[DFT-r2SCAN] monoclinic tungsten oxide (WO3) (P21/c), point defect Pd_W: r_min(Pd–O), charge state q = +1 = 1.89 Å, Pd off-site displacement, q = +1 = 0.45 Å, r_min(Pd–O), charge state q = -1 = 1.91 Å, Pd off-site displacement, q = -1 = 0.24 Å, r_min(Pd–O), charge state q = -2 = 1.93 Å, Pd off-site displacement, q = -2 = 0.18 Å
[DFT-r2SCAN] MgAl2O4 spinel (Fd-3m), Pd on Al's site: r_min(Pd–O), charge state q = +1 = 2.00 Å, Pd off-site displacement, q = +1 = 0.01 Å, r_min(Pd–O), charge state q = 0 = 2.03 Å, Pd off-site displacement, q = 0 = 0.00 Å, r_min(Pd–O), charge state q = -2 = 2.21 Å, Pd off-site displacement, q = -2 = 0.00 Å
[DFT-HSE06] ferroelectric LiTaO3 (R3c), interstitial Pd (remark: the guest may have taken a host atom's site): r_min(Pd–O), charge state q = +4 = 1.97 Å, r_min(Pd–O), charge state q = +3 = 2.01 Å, r_min(Pd–O), charge state q = +2 = 2.17 Å, r_min(Pd–O), charge state q = +1 = 2.14 Å, r_min(Pd–O), charge state q = 0 = 2.05 Å
[DFT-HSE06] alpha-quartz GeO2 (P3121), point defect Pd_i: r_min(Pd–O), charge state q = +3 = 1.91 Å, r_min(Pd–O), charge state q = +2 = 2.07 Å, r_min(Pd–O), charge state q = +1 = 2.10 Å, r_min(Pd–O), charge state q = 0 = 2.03 Å, r_min(Pd–O), charge state q = -1 = 2.13 Å
[DD-RSH-CAM] cubic SrTiO3 (Pm-3m), Pd on Sr's site: r_min(Pd–O), charge state q = -1 = 2.34 Å, Pd off-site displacement, q = -1 = 0.43 Å, r_min(Pd–O), charge state q = -2 = 2.75 Å, Pd off-site displacement, q = -2 = 0.13 Å
[DFT-HSE06] Dy2O3 (Ia-3), Pd on Dy's site, on the 8a site with 6 O neighbours at a mean 2.28 Å: r_min(Pd–O), charge state q = -1 = 2.31 Å, Pd off-site displacement, q = -1 = 0.00 Å, r_min(Pd–O), charge state q = -2 = 2.36 Å, Pd off-site displacement, q = -2 = 0.00 Å, r_min(Pd–O), charge state q = -3 = 2.08 Å, Pd off-site displacement, q = -3 = 1.28 Å